Calculated properties

MoP (P-6m2), palladium diffusion by exchange with a vacancy, substitutional on the P site, paired with V_P by PBEsol on r²SCAN geometries (remark: not checked against measurements) -> vacancy–solute binding energy, positive for attraction 0.03 eV
monoclinic ZrO₂ (P2₁/c), C_{O} center, O site, CN = 4 (Zr), d_avg = 2.21 Å, M = 1 μB (q = -1), 0 μB (q = -2) by DD-r²SCAN (remark: one charge is never the lowest (negative U)) -> (2−/1−) level relative to the valence band maximum 3.25 eV, (2−/1−) level's depth below the conduction band minimum 2.76 eV
4H-SiC, Ti_{Si}-As_{Si} associate, 4H polytype, charge 0, spin 1/2, on the hexagonal site of Si and the quasi-cubic site of Si, about Cs symmetry, nucleus: Si with 4 C at 1.85 to 1.91 Å, 2.96 Å from the atom with the most spin, mean of 2 alike by HSE06 -> site spin magnetisation (Voronoi-cell integration) 0.006 electrons, PAW-sphere s spin population of the atom 0.001 electrons, spin-up minus spin-down p occupation in the atom's PAW sphere 0.001 electrons, atomic d spin population ρd (PAW sphere) 0.001 electrons
AlSb (F-43m) with a substitutional zinc concentration of 1.1×10²¹ cm⁻³ (6.25% of the aluminum sublattice), neutral dopant repeated periodically, cell clamped at the dopant-free r2SCAN+rVV10 lattice, SO coupling ignored by LAK on r²SCAN geometries (remark: the same calculation in HSE06 missed its lab check) -> theoretical doping-induced change in the separation of the host-like conduction and valence band edges -0.060 eV
intermediate in the aqueous cleavage of the Si-O bond of Si(CH3)(OH)2-OSi(OH)3 (a cluster model of a low-k organosilicate) by HO2⁻ (keeping its O-O bond), 3 further explicit waters, etchant at 1 mol/L, associative path; at this point: adduct by B3LYP-D4/C-PCM -> Si–O(leaving group) distance 1.664 angstrom
BaTiO₃ perovskite with 2 Ba→K and 2 Ti→Ta substitutions per 8 formula units, single SQS, zero stress, space group Cm, pseudocubic a ≤ b ≤ c by r²SCAN+rVV10 (remark: not checked against measurements) -> a-axis length 3.998 angstrom, b 3.998 angstrom, c 4.027 angstrom, volume per formula unit 64.36 Å3, mean interoctahedral B–X–B bond angle 173.4 deg, largest deviation of α, β or γ from 90° 0.1 deg
clean anatase TiO₂(101) surface, intact adsorbed BuSH, areal coverage of 0.86 per square nanometer by r²SCAN on r²SCAN+rVV10 geometries -> ΔVL on adsorption with respect to the adsorbate-free substrate -0.68 eV
rearranged form of amorphous Al2O3 with OH, then modified (added HF: 3.6 per nm²), recoil ejection of AlF from the surface, kick along the outward normal to the group AlF as a whole with ligands that it shared with its neighbours, which has 5 Al-O and 1 F-Al bonds to the surface and whose Al lies 3.63 Å below the highest atom, 1.11 nm² cell at 0 K by HSE06 on r²SCAN geometries (remark: not checked against measurements; a learned potential made the glass) -> energy cost of removing a neutral AlF group with both fragment and surface held rigid 14.02 eV
amorphous In-Ga-Zn oxide (In:Ga:Zn = 4:1:1), O atom (bonded to 4 In; 2.64 Å from the defect) at an O vacancy holding two H (charge 0; as two H on metals; the missing O was bonded to 4 In; nearest metals In at 2.1 Å, In at 2.2 Å, In at 2.3 Å, In at 2.4 Å and Ga at 3.2 Å) by r2SCAN (remark: not checked against measurements; a learned potential made the glass; with the core hole its sign may differ) -> O 1s BE shift (initial state only) vs. mean O BE of the defect-free film 0.10 eV, initial-state ΔBE(O 1s) vs. the same atom without the defect 0.16 eV
bare NiSi(010), in the setting Pnma, whose b is the shortest axis, Zr atom (bonded to 4 N, and to Ni and Si of the surface) of intact adsorbed Zr(NMe2)4, coverage 0.44 per nm² by RPBE ΔSCF on r²SCAN+rVV10 geometries (remark: its lab check passed, but had no case like this; the thin slab distorts; the surface is metastable, as it has a lower form; partly dissociated, with a bond stretched by over 18%; its calibration, in a metal, may not carry over; less sure for a transition metal in a compound) -> Zr 3d5/2 BE (vs. EF, one-point calibration to experiment) 180.39 eV
cubic BN, Mg_{B}-Be_{B} associate, charge -1, spin 1/2, about Cs symmetry, nucleus: Mg with 4 N at 1.82 to 1.85 Å, part of the defect, 1.85 Å from the atom with the most spin by PBEsol on HSE06 geometries (remark: the isotropic part lacks core polarization) -> ²⁵Mg isotropic hyperfine coupling constant 1.96 MHz, b(²⁵Mg) = (A∥ − a)/2 -3.34 MHz
wurtzite ZnO (P63mc), Pb on Zn's site, net spin 0 μB at charge +2 and 1 μB at charge +1 by r2SCAN (remark: such barriers missed their lab check, and real ones can be far lower) -> Marcus barrier for electron capture in charge state +2 0.07 eV, classical hole capture barrier at charge +1 from the configuration coordinate diagram 0.11 eV, Marcus barrier height for hole trapping at the defect with charge +1 0.10 eV
HfO₂ (Pca2₁), Vac_{O}-Si_{Hf} associate, charge -1, spin 1/2, on the O site with 3 Hf at a mean 2.10 Å, about C1 symmetry, nucleus: Hf with 7 O at 2.07 to 2.26 Å, 3.15 Å from the atom with the most spin by r²SCAN on HSE06 geometries (remark: the electron may be partly the host's own) -> site spin magnetisation (Voronoi-cell integration) 0.049 electrons
α-cristobalite SiO2(101) with 4.9 single silanols per nm², reaction O-WF5* + glycol → O-WF4(OCH2CH2OH)* + HF (co-reactant's ligand exchange; following O-H* + WF6 → O-WF5* + HF; the grafted W is bonded to one O of the surface), 1.63 nm² cell by transition-state theory on r²SCAN+rVV10 (remark: this method missed its lab check on barriers) -> base-10 log of the elementary-step rate constant, in s⁻¹, from the adsorbed initial state at 400 °C 5.9
hexagonal La₂O₃ (P-3m1), Cu_{La} center, μ_tot(q = +2) = 2 μB, μ_tot(q = +1) = 1 μB by HISS (remark: it has rearranged away from the named sites; the same atoms are lower as another defect; the host also self-traps holes; such barriers missed their lab check, and real ones can be far lower) -> classical hole capture barrier at charge +1 from the configuration coordinate diagram 0.00 eV, Marcus barrier height for hole trapping at the defect with charge +1 0.00 eV
Be at the Σ5 (310)[001] symmetric tilt grain boundary in bcc Mo, one solute atom per 0.78 nm² by r2SCAN (remark: not checked against measurements) -> free-surface segregation energy, ΔE_seg^FS, relative to substitutional solute in bulk Mo, for the lowest-energy site on either fracture surface (negative = segregation favored) -1.49 eV
reaction Al(CH3CH(CH2)CH3)(MeCp)* → Al(CH3CH(CH2)CH3)* + (MeCp)* on Al-terminated D023-ZrAl3(110) by harmonic transition-state theory on optB88-vdW//rev-vdW-DF2 (remark: the same calculation in rev-vdW-DF2 missed its lab check on barriers; no saddle, as the path falls straight to the products) -> log10 of the reverse rate coefficient in s⁻¹ per surface site at 300 °C, for unit coverages of the reacting species 10.3
Ir (Fm-3m), random substitution of iridium by magnesium, 2.9 defects per 100 lattice sites by PBEsol -> typical Mg–Mg NN distance 4.49 angstrom, typical shortest Mg–Ir distance for each Mg atom 2.70 angstrom, typical Ir–Ir NN distance 2.69 angstrom
Ga7AlAs8 (F-43m), interstitial Fe, an ordered alloy by r²SCAN with HSE06 band edges (remark: a lower state may be missing; a charge may not be stable) -> highest thermodynamically stable charge state 2 e
bare Ru(0001), band of the symmetric Ta-Cl stretch of Cl bonded to Ru and Ta (mixed with the Ru-Cl stretch of Cl bonded to Ru and Ta; one mode per cell) at the reacting site after the step TaCl5 → TaCl4* + Cl*, 1.0 nm² cell by r²SCAN+rVV10 (remark: the product may have lower forms) -> average length of the stretching bonds 2.438 angstrom, Cartesian spring constant between the bonded atoms along the internuclear axis 6.0 eV/Å², relative contribution of the named vibration to the band 79 %
gas-phase dissociation Ru(CO)(tBu-dad) → Ru(tBu-dad) + CO, tBu-dad: 1,4-di-tert-butyl-1,4-diazabutadiene by PBE0-D3(BJ)//ωB97X-D3(BJ) (remark: not checked against measurements; a ground state's spin is unsure) -> dissociation energy at 0 K 2.48 eV
low-density amorphous InGaZnO₄ (5.53 g/cm³), In atom (bonded to 5 O; 2.81 Å from the defect) at an O vacancy with one H 3.2 Å away (charge -1; as H on metal; the missing O was bonded to 3 In and 1 Ga; the metals nearest to the vacant site are Zn at 1.4 Å, In at 1.8 Å, In at 2.3 Å, Ga at 3.0 Å and Ga at 3.5 Å) by LAK on r²SCAN geometries (remark: such values missed their lab check, which had only other elements; a learned potential made the glass; metals trap two of the electrons, and in HSE06 such forms are almost never as stable as charge +1; includes a lasting rearrangement of the glass; the sign means little, as η is near 1) -> C_Q(¹¹⁵In) -194 MHz
β-Ga2O3 (C2/m), Ca on Ga's site next to a vacancy of O, charge +3, spin 1, on the Ga site with 4 O at a mean 1.84 Å and the O site with 3 Ga at a mean 1.91 Å, about C1 symmetry, nucleus: Ca with 5 O at 2.09 to 2.50 Å, part of the defect, 2.37 Å from the atom with the most spin by r²SCAN on HSE06 geometries (remark: the isotropic part lacks core polarization) -> isotropic ⁴³Ca hyperfine coupling a 3.04 MHz, anisotropic ⁴³Ca hyperfine constant b (A∥ = a + 2b) 0.07 MHz
stibnite (Sb₂S₃), Moᵢ center, optimal growth conditions for doping, Mo at -1.92 eV on a chemical-potential scale where the pure element is 0 by r²SCAN+rVV10 with HSE06 band edges (remark: a lower state may be missing; not checked against measurements) -> formation energy at the VBM for charge state +5 -1.32 eV, formation energy at the VBM for charge state +4 -0.79 eV, formation energy at the VBM for charge state +3 -0.24 eV, formation energy at the VBM for charge state +2 1.16 eV, formation energy at the VBM for charge state +1 2.69 eV, formation energy at the VBM for charge state -1 4.77 eV
the aqueous equilibrium [CuI(H2O)3] + I⁻ ⇌ [CuI2(H2O)]⁻ + 2 H2O by ωB97M-V/C-PCM//B3LYP-D4 with no outer waters (remark: the same calculation in ωB97M-V/SMD missed its lab check) -> log10 of the association constant at 25 °C 6.0
splitting of the SiH₂-Si bond by HF at a (100)-type edge atom of a water-solvated ten-atom silicon cage with dangling bonds saturated by hydrogen, 3 added explicit waters, c(etchant) = 1 mol/L, along the associative path by ωB97M-V/SMD//B3LYP-D4 (remark: this method missed its lab check) -> electronic energy of the reactant complex relative to the isolated reactants -20.4 kJ mol⁻¹, electronic energy of the first transition state (Si–F bond formation with 2 hydrogen transfers) with respect to the isolated reactants 23.9 kJ mol⁻¹, electronic energy ΔE of the first intermediate (an adduct) with the separated reactants as zero 24.4 kJ mol⁻¹, ΔE_elec of INT2 (bond broken, new group on the center) vs. separated reactants 38.7 kJ mol⁻¹, TS3 electronic energy (H transfer, vs. free reactants) 51.8 kJ mol⁻¹, ΔE_elec of the product complex vs. separated reactants -76.7 kJ mol⁻¹
initially clean Al(111) with 3.6 F atoms added per nm², recoil ejection of AlF from the surface, kick along the outward surface normal applied to AlF as a unit, 3 Al-Al and 2 Al-F surface bonds, Al 1.57 Å beneath the topmost atom, 0.83 nm² supercell, T = 0 K by RPBE on r²SCAN geometries (remark: the same calculation in r2SCAN missed its lab check on differences between elements' cohesive energies) -> energy cost of removing a neutral AlF group with both fragment and surface held rigid 2.83 eV
W (Im-3m), interstitial W at the 1/2⟨111⟩ 71° mixed dislocation, Burgers vector 1/2⟨111⟩, line along ⟨111⟩, glide plane (110), one defect per 8.2 Å of line by r²SCAN on PBEsol geometries (remark: this method missed its lab check; may not be converged with the cell's size) -> Eb to the dislocation, positive if attractive 9.75 eV
the reaction N2H4* → 2 NH2* on Rh(211) precovered with 2.8 CH2CHCH2 per nm², 1.07 nm² cell by harmonic transition-state theory on r²SCAN+rVV10//rev-vdW-DF2 (remark: the same calculation in rev-vdW-DF2 missed its lab check on clean surfaces' barriers; any barrier to entering the layer is left out; the slab's lower magnetic state isn't used) -> log10 of the reactive sticking coefficient at 300 °C, neglecting site blocking by the layer 0.0
amorphous ternary oxide containing indium and zinc in a mole ratio of 1 to 3, O atom (bonded to 2 In and 2 Zn; 2.89 Å from the defect) at an O vacancy holding one H (charge +1; as H on metal; the missing O was bonded to 1 In and 3 Zn; nearest metals Zn at 1.7 Å, Zn at 2.2 Å, In at 2.2 Å, Zn at 2.5 Å and Zn at 3.2 Å) by r2SCAN (remark: such values missed their lab check; a learned potential made the glass) -> ¹⁷O QCC (C_Q) -2.91 MHz, ηQ 0.14
HfZrO₄ (Pc), La_{Zr}-Al_{Zr} associate, polar orthorhombic, layer-by-layer Hf/Zr ordering on (001), defect charge -1, total spin 1/2, defect point group ≈ C1 by DD-PBE0 on HSE06 geometries (remark: this charge is never the stable one) -> net unpaired spin on all aluminum atoms combined -0.01 electrons, net unpaired spin on all hafnium atoms combined -0.01 electrons, net unpaired spin on all lanthanum atoms combined 0.02 electrons, net unpaired spin on all oxygen atoms combined 1.00 electrons, net unpaired spin on all zirconium atoms combined -0.01 electrons
zinc-blende GaAs (F-43m), Be on Ga's site next to a vacancy of As, net spin 0 μB at charge +2 and 1 μB at charge +1 by HSE06 + one-dimensional multiphonon theory (remark: one charge is never the lowest (negative U); from an extrapolated curve; such values missed their lab check badly, and real capture can be far faster) -> hole capture cross-section σp at 300 K via direct multiphonon emission, defect charge q = +1 before capture 2.5e-16 cm², hole capture cross-section σp at 150 K via direct multiphonon emission, defect charge q = +1 before capture 2.1e-16 cm², hole capture cross-section σp at 450 K via direct multiphonon emission, defect charge q = +1 before capture 2.4e-16 cm², direct multiphonon hole capture coefficient at 300 K for the defect in charge state +1 3.8e-09 cm³/s, thermal activation energy of σp near 300 K, hole capture by the defect in charge state +1 0.00 eV